Simulation summary

PBEsol gives Y2VPO8 (I-4m2) (-2% biaxial strain in the (001) plane) a calculated band-gap energy of 3.02 eV.
MACE-MPA-0 (machine-learned potential) predicts that AlIn₂O₆Sc (R3, rhombohedral) has a V/N of 11.7 Å3/atom.
PBE predicts that BaHf₂O₆Sr (P4/mmm, tetragonal) (P4/mmm chemical order, 67% hetero-pairs) has a lattice parameter along the a axis of 4.181 angstrom, a length of lattice vector c of 8.357 angstrom, a density ρ of 7.707 g/cm^3 and an average distance from each atom to its closest neighbor of 2.261 angstrom.
PBEsol predicts that Al₃PSb₂ (Imm2, orthorhombic) has a bulk elastic modulus of 62 GPa.
optB88-vdW gives a sheet of GeBi2Se2Te2 (-2% uniaxial strain in its plane, at right angles to a shortest lattice vector) a strain energy per atom of 2.215 meV/atom and a 2D uniaxial stress σ (positive in tension) of -1.595 N/m.
PBE gives Pt₃Sb (I4/mmm, tetragonal) a lattice parameter along the a axis of 3.987 angstrom, a length of lattice vector c of 17.32 angstrom, a density ρ of 17.06 g/cm^3, an average distance from each atom to its closest neighbor of 2.806 angstrom, a shortest Pt nearest-neighbour distance of 2.801 angstrom and a distance from platinum to the furthest atom in its first coordination sphere of 3.091 angstrom. When Pt3Sb (I4/mmm) is measured, a = 3.94, c = 16.96 Å (D023).
LDA predicts that FeMo (Cmme, orthorhombic) (+1% axial strain in the [100] direction) has a calculated band-gap energy of 0.00 eV.
PBEsol predicts that In5Sc3N8 (P222) has a density ρ of 5.678 g/cm^3, an average distance from each atom to its closest neighbor of 2.114 angstrom, a lattice parameter along the a axis of 4.900 angstrom, a unit-cell parameter b of 4.955 angstrom and a length of lattice vector c of 9.889 angstrom.
GW (G0W0@PBE) gives Cl₂KNa (P3̄m1, trigonal) (biaxially strained by +1.5% in the (0001) plane) a calculated band-gap energy of 7.78 eV.
PET-OMat-S (machine-learned potential) gives Mn₃Pt₂Re₃ (P6̄m2, hexagonal) a Voigt–Reuss–Hill shear modulus of 118.9 GPa, a VRH Young's modulus of 310.2 GPa, an elastic modulus C11 of 397.9 GPa, an elastic modulus C12 of 195.4 GPa, an elastic modulus C13 of 177.4 GPa and an elastic modulus C33 of 492.4 GPa.
PBEsol predicts that SnAl2ZrO6 (R32) (at 4.5 GPa) has a lattice parameter along the a axis of 5.238 angstrom, a length of lattice vector c of 12.65 angstrom, a density ρ of 5.964 g/cm^3, an average distance from each atom to its closest neighbor of 1.948 angstrom and an average Sn-site bond length (3 nearest neighbors) of 2.330 angstrom.
PBE gives a two-dimensional (2D) nanosheet of Pt₄Se₁₀Sn (biaxial in-plane strain ε = +3%) an electron affinity χ of 4.45 eV.